{"formula": "cubic rubidium cobalt chloride (RbCoCl3)", "sg": "Pm-3m", "case": "element: Co", "xc": "PBEsol+U+V", "mean U_LR [eV]": 6.50, "metal–ligand Hubbard ⟨V⟩ (LR) [eV]": 0.35, "d-orbital contribution to the valence band maximum from PBEsol+U+V [%]": 2}